Computed values

harmonic transition-state theory on r²SCAN+rVV10//rev-vdW-DF2 run on step MoO2Cl2* + SiI3* → MoO2Cl* + SiClI3* on the Si-terminated (10-11) facet of hexagonal MoSi2 (remark: the same calculation in rev-vdW-DF2 missed its lab check on barriers; the surface itself rearranges; an adsorbate has partly split; a lower path, on which other bonds change too, may exist) finished: log10 of the site-normalized forward rate constant in s⁻¹ at unit coverages, 200 °C = -14.7, log10 of the site-normalized forward rate constant in s⁻¹ at unit coverages, 300 °C = -9.8, log10 of the site-normalized forward rate constant in s⁻¹ at unit coverages, 400 °C = -6.4
harmonic transition-state theory on optB88-vdW//rev-vdW-DF2 run on reaction Ru(CH2CHCH2)2(cod)* → Ru(cyclo[CCH2CH2CHCHCH2CH2CH])(CH2CHCH2)2* + H* on Ru(0001) precovered with 10.1 H per nm², 1.59 nm² cell, cod: 1,5-cyclooctadiene (remark: the same calculation in rev-vdW-DF2 missed its lab check on clean surfaces' barriers; the search may have missed a lower arrangement of the layer; may be too fast, as any rise to the separated fragments isn't counted) finished: base-10 logarithm of the forward reaction rate constant in s⁻¹ at 200 °C = 0.4, base-10 logarithm of the forward reaction rate constant in s⁻¹ at 300 °C = 2.5, base-10 logarithm of the forward reaction rate constant in s⁻¹ at 400 °C = 4.0
harmonic transition-state theory on rev-vdW-DF2 run on the reaction SiH3N(CH3)2* → N(CH3)2* + SiH3* on Si-terminated C54-TiSi2(111) precovered with 1.7 C6H6 per nm², 1.82 nm² cell (remark: this method missed its lab check on clean surfaces' barriers; the barrier may be too high, as the path starts above the reactants' lowest state; may be too fast, as any rise to the separated fragments isn't counted) finished: base-10 logarithm of the forward reaction rate constant in s⁻¹ at 200 °C = 9.0, base-10 logarithm of the forward reaction rate constant in s⁻¹ at 300 °C = 9.6, base-10 logarithm of the forward reaction rate constant in s⁻¹ at 400 °C = 10.1
harmonic transition-state theory on rev-vdW-DF2 run on reaction Ir(C2H4)2(acac)* → Ir(C2H4)(acac)* + C2H4* on Ir(111) precovered with 2.5 acac per nm², 1.61 nm² cell, acac: acetylacetonate (remark: this method missed its lab check on clean surfaces' barriers; the barrier may be far too high, as the path may not begin at the reactant's lowest pose; may be too fast, as any rise to the separated fragments isn't counted) finished: base-10 logarithm of the forward reaction rate constant in s⁻¹ at 200 °C = -6.9, base-10 logarithm of the forward reaction rate constant in s⁻¹ at 300 °C = -3.8, base-10 logarithm of the forward reaction rate constant in s⁻¹ at 400 °C = -1.7, log10 of the reactive sticking probability at 300 °C, assuming no blocking by the layer = -14.6
harmonic transition-state theory on rev-vdW-DF2 run on reaction NiCp2* + H* → Ni(Cp)* + CpH* on Ni/Si-terminated NiSi(010) (axes b < a < c) (remark: this method missed its lab check on barriers; the path may rise further; a much lower path may exist; only an estimate, as no saddle converged) finished: log10 of the site-normalized forward rate constant in s⁻¹ at unit coverages, 200 °C = -3.9, log10 of the site-normalized forward rate constant in s⁻¹ at unit coverages, 300 °C = -1.0, log10 of the site-normalized forward rate constant in s⁻¹ at unit coverages, 400 °C = 1.1, log10 of the reverse rate constant in s⁻¹ at 300 °C, per site at unit coverages = -21.8
harmonic transition-state theory on optB88-vdW//rev-vdW-DF2 run on reaction AlCl3* → AlCl2* + Cl* on Al-terminated RuAl(100) precovered with 1.9 chd per nm², 1.61 nm² cell, chd: 1,3-cyclohexadiene (remark: the same calculation in rev-vdW-DF2 missed its lab check on clean surfaces' barriers; the saddle has no imaginary mode on a rigid slab; may be too fast, as any rise to the separated fragments isn't counted) finished: base-10 logarithm of the forward reaction rate constant in s⁻¹ at 200 °C = 6.9, base-10 logarithm of the forward reaction rate constant in s⁻¹ at 300 °C = 7.9, base-10 logarithm of the forward reaction rate constant in s⁻¹ at 400 °C = 8.7, log10 of the reactive sticking probability at 300 °C, assuming no blocking by the layer = 0.0
harmonic transition-state theory on rev-vdW-DF2 run on reaction Hf(N(CH3)2)2Cp(NH)* + H* → Hf(N(CH3)2)Cp(NH)* + HN(CH3)2* on Hf/N-terminated HfN(100) (remark: this method missed its lab check on barriers; the barrier may be far too high, as the path may not begin at the reactant's lowest pose) finished: log10 of the site-normalized forward rate constant in s⁻¹ at unit coverages, 200 °C = -6.6, log10 of the site-normalized forward rate constant in s⁻¹ at unit coverages, 300 °C = -3.2, log10 of the site-normalized forward rate constant in s⁻¹ at unit coverages, 400 °C = -0.7, log10 of the reverse rate constant in s⁻¹ at 300 °C, per site at unit coverages = -1.3
harmonic transition-state theory on RPBE//rev-vdW-DF2 run on the reaction H2* → 2 H* on Si-terminated PtSi(011) (axes b < a < c) precovered with 5.1 CH3 per nm², 1.58 nm² cell finished: base-10 logarithm of the forward reaction rate constant in s⁻¹ at 200 °C = -0.5, base-10 logarithm of the forward reaction rate constant in s⁻¹ at 300 °C = 1.2, base-10 logarithm of the forward reaction rate constant in s⁻¹ at 400 °C = 2.5, log10 of the reverse rate constant in s⁻¹ at 300 °C, per site at unit coverages = 8.4, log10 of the reactive sticking probability at 300 °C, assuming no blocking by the layer = -11.1